Calculated properties

Within r²SCAN, Ir5Co (P4/mmm) is found to have a density of states within about 0.4 eV of the Fermi level of 0.951 states/eV per atom, a highest zone-centre vibration of the computed cell of 246.2 cm⁻¹ and a largest spin moment on one atom of 1.888 μB.

Within PBEsol, BaSrAg4Ge2Si2 (Amm2) is found to have a density of states within about 0.4 eV of the Fermi level of 0.347 states/eV per atom, a shear modulus (Hill average) of 40.66 GPa, a Young's modulus (Hill average) of 103.5 GPa, a highest zone-centre vibration of the computed cell of 315.4 cm⁻¹, an energy of mixing from SrAg2GeSi and BaAg2GeSi in the I4mm structure of 3.615 meV/atom and a Poisson's ratio (Hill average) of 0.272.

NiPtAl4 (P4/mmm) was studied in PBEsol, where its density of states within about 0.4 eV of the Fermi level equals 0.414 states/eV per atom and its energy of mixing from PtAl2 and NiAl2 in the Fm-3m structure equals 5.710 meV/atom.

W4Ti2C3Si3 (P3m1) was studied in LDA, where its density of states within about 0.4 eV of the Fermi level equals 0.494 states/eV per atom.

Co2Al2GaSi (Imma) was studied in HISS (remark: doubtful: the run may have ended in a false, metastable or unconverged electronic or spin state), where its density of states within about 0.4 eV of the Fermi level equals 0.173 states/eV per atom, its spin polarisation near the Fermi level equals 4.86 % and its largest spin moment on one atom equals 0.035 μB.

Within r²SCAN, Y3C2 (C2/m) is found to have a density of states within about 0.4 eV of the Fermi level of 0.360 states/eV per atom.

PbGeSi4 (P3m1) was studied in PBEsol, where its density of states within about 0.4 eV of the Fermi level equals 0.175 states/eV per atom, its shear modulus (Hill average) equals 34.26 GPa, its Young's modulus (Hill average) equals 88.13 GPa, its elastic constant C11 equals 115.7 GPa, its elastic constant C12 equals 48.51 GPa and its elastic constant C13 equals 39.60 GPa.

Within r²SCAN, SnGe7C4 (P3m1) (+0.5% strain applied along the [11-20] axis) is found to have a density of states within about 0.4 eV of the Fermi level of 0.137 states/eV per atom, an energy relative to the unstrained cell of 0.188 meV/atom and a uniaxial stress, positive in tension of 0.838 GPa.

Ti3NbPt2 (P4/mmm) was studied in GAM, where its density of states within about 0.4 eV of the Fermi level equals 1.300 states/eV per atom.

Ti4As4TeSe3 (C2) was studied in LDA, where its density of states within about 0.4 eV of the Fermi level equals 0.240 states/eV per atom.

Experimentally, Fe3Pt (Pm-3m) has an ordered moment of 2.7 μB (Cu3Au type, for Fe, 4.2 K, atomically ordered). L12 Fe3Pt (Pm-3m) was studied in r²SCAN, where its density of states within about 0.4 eV of the Fermi level equals 0.873 states/eV per atom, its spin polarisation near the Fermi level equals -73.47 % and its largest spin moment on one atom equals 3.102 μB.

Within PBEsol, PdCdAu2 (F222) is found to have a density of states within about 0.4 eV of the Fermi level of 0.267 states/eV per atom, a highest zone-centre vibration of the computed cell of 174.0 cm⁻¹ and an energy of mixing from PdAu3 and PdCd3 in the I4/mmm structure of -116.5 meV/atom.

Within AM05, ScHfAg (P21/m) is found to have a density of states within about 0.4 eV of the Fermi level of 0.894 states/eV per atom.

Zr2GaN (C2/m) was studied in LDA, where its density of states within about 0.4 eV of the Fermi level equals 0.381 states/eV per atom.

Ti2WAl3 (P2/m) was studied in r²SCAN+D3(BJ), where its density of states within about 0.4 eV of the Fermi level equals 0.570 states/eV per atom.

L12 NbIr3 was studied in r²SCAN-L, where its density of states within about 0.4 eV of the Fermi level equals 0.432 states/eV per atom.

TiRhAg2Al8 (P422) (on the lattice of TiRhCu2Al8) was studied in MS0, where its density of states within about 0.4 eV of the Fermi level equals 0.446 states/eV per atom.

Ca6Mg3CdAl2 (I4mm) was studied in r²SCAN+SOC, where its density of states within about 0.4 eV of the Fermi level equals 0.614 states/eV per atom and its energy of mixing from Ca3Mg2Al and Ca3Cd2Al in the P4/mmm structure equals 1.718 meV/atom.

Within LDA, Nb2MoRu9 (P-3m1) is found to have a density of states within about 0.4 eV of the Fermi level of 1.016 states/eV per atom.

Fe2P-type Pd2Ge was studied in PBEsol, where its density of states within about 0.4 eV of the Fermi level equals 0.238 states/eV per atom and its highest zone-centre vibration of the computed cell equals 239.6 cm⁻¹.

WCr2 (Fmmm) was studied in PBEsol, where its density of states within about 0.4 eV of the Fermi level equals 0.724 states/eV per atom.

Within r²SCAN+SOC, Ge3P4 (Fd-3m) is found to have a density of states within about 0.4 eV of the Fermi level of 0.459 states/eV per atom.

Within r²SCAN+SOC, ScInSnAl (P-1) is found to have a density of states within about 0.4 eV of the Fermi level of 0.418 states/eV per atom.

HfZnGa2 (C2/m) was studied in N12, where its density of states within about 0.4 eV of the Fermi level equals 0.277 states/eV per atom.